Computed values

amorphous In-Ga oxide (In:Ga = 1:1), O atom (bonded to 1 In and 2 Ga; 3.49 Å from the defect) at interstitial H (charge +1; as a hydroxyl; nearest metals Ga at 2.5 Å, In at 2.7 Å, In at 2.7 Å, Ga at 2.8 Å and In at 3.1 Å); LAK on r²SCAN geometries (remark: such values missed their lab check; a learned potential made the glass); ¹⁷O quadrupole coupling C_Q (eQV_zz/h) 4.29 MHz
amorphous indium gallium zinc oxide with an atomic ratio of In:Ga:Zn = 2:3:1, O atom (bonded to 1 In, 1 Ga and 1 Zn at 1.83 to 2.09 Å), quenched, defect-free, sample ID 7; HSE06 on r²SCAN geometries (remark: such values missed their lab check; a learned potential made the glass); ¹⁷O quadrupole coupling C_Q (eQV_zz/h) 6.08 MHz